InSb3Te6 (R3m) | PBE+D3(BJ) | mass per unit volume 6.656 g/cm3 | average distance from each atom to its closest neighbor 3.010 Å | unit-cell edge length a 4.274 Å | unit cell dimension c 58.92 Å | mean bond length between the In site and its 6 nearest neighbours 3.012 Å
ferberite (FeWO4) (P2/c), spins alternating (001) planes | DFT (PBE) | mass per unit volume 7.461 g/cm3 | average distance from each atom to its closest neighbor 1.901 Å; vs lab value: FeWO4 (ferberite (wolframite type), P2/c): density = 7.52 g/cm³ (298 K, X-ray density, X-ray diffraction)
Ba2PbHf3O9 (P4/mmm) | DFT (PBE) | mass per unit volume 8.803 g/cm3 | average distance from each atom to its closest neighbor 2.259 Å | unit-cell edge length a 4.180 Å | unit cell dimension c 12.54 Å | mean bond length between the Ba site and its 12 nearest neighbours 2.959 Å
PbK2O3 (Cmcm) | DFT (PBEsol) | mass per unit volume 4.963 g/cm3 | average distance from each atom to its closest neighbor 2.253 Å | unit-cell edge length a 10.46 Å | cell parameter along the b axis 7.129 Å | unit cell dimension c 5.987 Å | mean bond length between the K site and its 5 nearest neighbours 2.796 Å